Simulation summary

r²SCAN predicts that Pd6YZn (P4/mmm) has a real relative permittivity (n² − k²) at 633 nm of 4.5 and an imaginary part of the relative permittivity at 633 nm of 17.